Simulation summary

When an individual Zr atom on the (110) surface of Cu is calculated with transition-state theory on PBEsol with r2SCAN+rVV10's prefactor (remark: the same calculation in r2SCAN+rVV10 missed its lab check on barriers; the adatom is metastable, as it's lower once it enters or rearranges the surface), the site-to-site jump frequency per path along the second-easiest direction at 25 °C is 1.8e-21 s⁻¹, the site-to-site jump frequency per path along the second-easiest direction at 100 °C is 8.8e-15 s⁻¹, the site-to-site jump frequency per path along the second-easiest direction at 250 °C is 3.7e-07 s⁻¹ and the site-to-site jump frequency per path along the second-easiest direction at 400 °C is 0.0061 s⁻¹.
When a single Sb adatom on bare InP(110) is calculated with transition-state theory on r2SCAN+rVV10 (remark: this method missed its lab check on barriers), the site-to-site jump frequency per path along the second-easiest direction at 25 °C is 5.7e-06 s⁻¹, the site-to-site jump frequency per path along the second-easiest direction at 100 °C is 0.021 s⁻¹, the site-to-site jump frequency per path along the second-easiest direction at 250 °C is 250 s⁻¹ and the site-to-site jump frequency per path along the second-easiest direction at 400 °C is 44000 s⁻¹.
When a Na monomer on bare GaN(10-10) is calculated with transition-state theory on HSE06//r2SCAN+rVV10 (remark: the same calculation in r2SCAN+rVV10 missed its lab check on barriers; the prefactor is assumed, and may be tenfold off), the site-to-site jump frequency per path along the second-easiest direction at 25 °C is 0.039 s⁻¹, the site-to-site jump frequency per path along the second-easiest direction at 100 °C is 35 s⁻¹, the site-to-site jump frequency per path along the second-easiest direction at 250 °C is 88000 s⁻¹ and the site-to-site jump frequency per path along the second-easiest direction at 400 °C is 7.2e+06 s⁻¹.
We ran transition-state theory on r2SCAN+rVV10 with PBEsol's prefactor on a lone V ad-atom on Ru(10-10) (remark: this method missed its lab check on barriers; the slab's magnetism may be an artefact) and found that its site-to-site jump frequency per path along the second-easiest direction at 25 °C is 9.4e-05 s⁻¹, its site-to-site jump frequency per path along the second-easiest direction at 100 °C is 0.18 s⁻¹, its site-to-site jump frequency per path along the second-easiest direction at 250 °C is 940 s⁻¹ and its site-to-site jump frequency per path along the second-easiest direction at 400 °C is 110000 s⁻¹.
When a single Zn adatom on bare RuAl(110) is calculated with transition-state theory on rev-vdW-DF2 (remark: the same calculation in r2SCAN+rVV10 missed its lab check on barriers), the site-to-site jump frequency per path along the second-easiest direction at 25 °C is 140 s⁻¹, the site-to-site jump frequency per path along the second-easiest direction at 100 °C is 16000 s⁻¹, the site-to-site jump frequency per path along the second-easiest direction at 250 °C is 3.4e+06 s⁻¹ and the site-to-site jump frequency per path along the second-easiest direction at 400 °C is 6.6e+07 s⁻¹.
We ran transition-state theory on RPBE with PBEsol's prefactor on an individual Sb atom on the (211) surface of W (remark: the same calculation in r2SCAN+rVV10 missed its lab check on barriers) and found that its site-to-site jump frequency per path along the second-easiest direction at 25 °C is 1.9e-08 s⁻¹, its site-to-site jump frequency per path along the second-easiest direction at 100 °C is 0.00019 s⁻¹, its site-to-site jump frequency per path along the second-easiest direction at 250 °C is 7.1 s⁻¹ and its site-to-site jump frequency per path along the second-easiest direction at 400 °C is 2400 s⁻¹.
When an individual Sb atom on the (211) surface of Mo is calculated with transition-state theory on RPBE with r2SCAN+rVV10's prefactor (remark: the same calculation in r2SCAN+rVV10 missed its lab check on barriers), the site-to-site jump frequency per path along the second-easiest direction at 25 °C is 7.8e-11 s⁻¹, the site-to-site jump frequency per path along the second-easiest direction at 100 °C is 2.4e-06 s⁻¹, the site-to-site jump frequency per path along the second-easiest direction at 250 °C is 0.33 s⁻¹ and the site-to-site jump frequency per path along the second-easiest direction at 400 °C is 230 s⁻¹.
We ran transition-state theory on r2SCAN+rVV10 on a single Au adatom on Ag(110) (remark: this method missed its lab check on barriers) and found that its site-to-site jump frequency per path along the second-easiest direction at 25 °C is 1.5e-07 s⁻¹, its site-to-site jump frequency per path along the second-easiest direction at 100 °C is 0.0010 s⁻¹, its site-to-site jump frequency per path along the second-easiest direction at 250 °C is 25 s⁻¹ and its site-to-site jump frequency per path along the second-easiest direction at 400 °C is 6600 s⁻¹.
We ran transition-state theory on RPBE with rev-vdW-DF2's prefactor on a single Si adatom on bare RuO2(110) (remark: the same calculation in r2SCAN+rVV10 missed its lab check on barriers; the slab's magnetism may be an artefact) and found that its site-to-site jump frequency per path along the second-easiest direction at 25 °C is 1.4e-15 s⁻¹, its site-to-site jump frequency per path along the second-easiest direction at 100 °C is 4.4e-10 s⁻¹, its site-to-site jump frequency per path along the second-easiest direction at 250 °C is 0.00084 s⁻¹ and its site-to-site jump frequency per path along the second-easiest direction at 400 °C is 2.6 s⁻¹.
When a single Cl adatom on Al(110) is calculated with transition-state theory on r2SCAN+rVV10 (remark: this method missed its lab check on barriers), the site-to-site jump frequency per path along the second-easiest direction at 25 °C is 150000 s⁻¹, the site-to-site jump frequency per path along the second-easiest direction at 100 °C is 3.8e+06 s⁻¹, the site-to-site jump frequency per path along the second-easiest direction at 250 °C is 1.5e+08 s⁻¹ and the site-to-site jump frequency per path along the second-easiest direction at 400 °C is 1.1e+09 s⁻¹.
When a Zn monomer on bare InAs(110) is calculated with transition-state theory on r2SCAN+rVV10 (remark: this method missed its lab check on barriers), the site-to-site jump frequency per path along the second-easiest direction at 25 °C is 0.88 s⁻¹, the site-to-site jump frequency per path along the second-easiest direction at 100 °C is 430 s⁻¹, the site-to-site jump frequency per path along the second-easiest direction at 250 °C is 500000 s⁻¹ and the site-to-site jump frequency per path along the second-easiest direction at 400 °C is 2.5e+07 s⁻¹.
When a single H adatom on bare monoclinic ZrO2(-111) is calculated with transition-state theory on rev-vdW-DF2 with r2SCAN+rVV10's prefactor (remark: the same calculation in r2SCAN+rVV10 missed its lab check on barriers; it may desorb before it hops; the saddle lies beneath the surface), the site-to-site jump frequency per path along the second-easiest direction at 25 °C is 1.8e-18 s⁻¹, the site-to-site jump frequency per path along the second-easiest direction at 100 °C is 2.7e-12 s⁻¹, the site-to-site jump frequency per path along the second-easiest direction at 250 °C is 3e-05 s⁻¹ and the site-to-site jump frequency per path along the second-easiest direction at 400 °C is 0.23 s⁻¹.